{"compound": "tetragonal Sr2Nb5O9", "space_group": "No. 123", "method": "r2SCAN meta-GGA", "calculated density [g/cm³]": 6.28, "energy above the convex hull of competing phases [meV/atom]": 17, "atomisation energy per atom [eV/atom]": 6.62, "density of states at the Fermi energy [per eV per atom]": 0.15}